According to PBEsol+SOC, barium platinum antimonide (BaPtSb) [P-6m2] has a free-carrier plasma frequency of 4.2 eV, an rms Fermi velocity of 0.50 ×10⁶ m/s, a N(EF) for both spins of 0.76 per eV per atom, an electron–phonon coupling constant λ of 0.87, a transport e-ph coupling strength (λtr) of 0.92 and a phonon energy at 50% of the integrated transport EPC strength λtr of 6.2 meV. According to HSE06+SOC, LaAlTe2 [Pm] has a 300 K conductivity-to-relaxation-time ratio (undoped) of 2.4e-05 ×10¹⁸ per Ω m s, a 600 K conductivity-to-relaxation-time ratio (undoped) of 0.016 ×10¹⁸ per Ω m s and a 900 K conductivity-to-relaxation-time ratio (undoped) of 0.19 ×10¹⁸ per Ω m s. At the r²SCAN+rVV10 level, In2AgSbTe2 [Cmc21] shows a mean on-site interatomic force constant (IFC) for Ag of 58 N/m, a mean on-site interatomic force constant (IFC) for In of 98 N/m, a mean on-site interatomic force constant (IFC) for Sb of 129 N/m and a mean on-site interatomic force constant (IFC) for Te of 93 N/m. At the DFT (r2SCAN) level, zinc tin sulfide (Zn2SnS4) [I-42m] shows a phonon frequency ω of the mode with the highest Raman intensity of 344 1/cm, a Raman peak area percent (strongest line) of 47, a scattering efficiency per unit path length and solid angle of the strongest Raman peak of 2000 ×10⁻⁹ per cm per sr, a differential Raman cross section per unit volume summed over all lines of 4200 ×10⁻⁹ per cm per sr and an average electronic dielectric constant of 5.66. At the HSE06+SOC level, holes in HfBa2Se2S2 [I4/mmm] shows a Seebeck coefficient at 600 K and a carrier concentration of 1e+18 cm⁻³ of 638 μV K⁻¹, a Seebeck coefficient at 600 K and a carrier concentration of 1e+19 cm⁻³ of 442 μV K⁻¹, a Seebeck coefficient at 600 K and a carrier concentration of 1e+20 cm⁻³ of 263 μV K⁻¹ and a Seebeck coefficient at 600 K and a carrier concentration of 1e+21 cm⁻³ of 121 μV K⁻¹. According to r²SCAN+rVV10, NaBaP [P-62m] (at 600 K) has a phonon frequency at 50% of cumulative κ_lat (grain size 100 nm) of 47 1/cm and a phonon frequency at 90% of cumulative κ_lat (grain size 100 nm) of 144 1/cm. According to r²SCAN+U, lanthanum copper cobalt oxide (LaCu3Co4O12) [Im-3] has a frequency of the most intense IR-active phonon of 600 1/cm, a band strength A of the most intense IR absorption of 4491 km/mol, a total infrared intensity of 8422 km/mol and a highest longitudinal-optic (LO) polar mode frequency of 688 1/cm. At the r²SCAN+SOC level, holes in AlSiSe3 [P-31m] shows a (PF/τ)_max (300 K) of 24 ×10¹⁰ W/(m K² s), a (PF/τ)_max (600 K) of 38 ×10¹⁰ W/(m K² s) and a (PF/τ)_max (900 K) of 46 ×10¹⁰ W/(m K² s). According to DFT (r2SCAN), gallium aluminum oxide (GaAlO3) [R32] has a linear thermal expansion coefficient αa at room temperature of 5.9 ppm/°C, a thermal expansion coefficient along the b axis at room temperature of 5.9 ppm/°C and a linear thermal expansion coefficient along the c axis at room temperature of 7.3 ppm/°C. According to r²SCAN+rVV10 and r²SCAN, Ba4SbAsO [I4mm] has a maximum thickness-shear electromechanical coupling coefficient k² of 0.6 %, a maximum clamped-film piezoelectric constant e31,f of 0.20 C/m² and an energy-harvesting figure of merit FOM_max of 0.28 GPa. At the r²SCAN+rVV10 level, GaPSe3S [P1] (300 K) shows a wavenumber below which vibrational modes carry 50% of the heat current of 39 1/cm and a wavenumber below which vibrational modes carry 90% of the heat current of 82 1/cm. At the DFT (r2SCAN) level, thallium(III) fluoride [Pnma] shows a calculated band gap of 1.98 eV. At the r²SCAN+rVV10 level, MgPTe3 [C2/m] (300 K) shows a median phonon MFP for thermal transport of 36 nm, a median velocity of the phonons responsible for heat conduction of 1.9 km s⁻¹ and a median phonon scattering time for heat-carrying modes of 17 ps. According to DFT (r2SCAN), weberite-type TaSm3O7 [C2221] (600 K) has a phononic part of the thermal conductivity for heat flow along the crystallographic a axis of 1.5 W/(m K), a lattice contribution to the b-axis thermal conductivity of 1.6 W/(m K) and a κph ∥ c of 2.4 W/(m K). At the DFT (r2SCAN) level, RhAsP [P21/c] shows a frequency of the highest phonon mode of 457 1/cm, a DOS-weighted average phonon frequency ωav of 253 1/cm, a Debye temperature from the mean phonon frequency of 486 K, a widest gap in the phonon density of states of 16 1/cm, a zero-point vibrational energy (ZPVE) of 47.1 meV per atom and an isochoric specific heat capacity (298 K) of 0.313 kJ/(kg K). According to PBEsol+SOC, intermetallic Ca2IrAl3 [P63/mmc] has an electron–phonon coupling constant λ of 0.37, a partial λ of the lowest three phonon branches relative to λ_tot of 11 %, a superconducting critical temperature Tc of 0.18 K, a superconducting critical temperature Tc (anisotropic calculation) of 0.26 K, a Tc (McMillan) of 0.21 K and a critical temperature Tc estimated with the Allen–Dynes equation of 0.21 K.